Calculated properties

* Si0.5Ge0.5(100)-(2×1), with one H on each dimer atom, etch step (*Ge)2GeH2 → the surface without it + GeH2(g) (GeH2 leaving; once the site has reacted with 1 H2), 1.22 nm² cell: RPBE//r²SCAN+rVV10 (remark: r2SCAN+rVV10 missed its lab check on barriers; no saddle was found; one random arrangement of the alloy) activation barrier 2.78 eV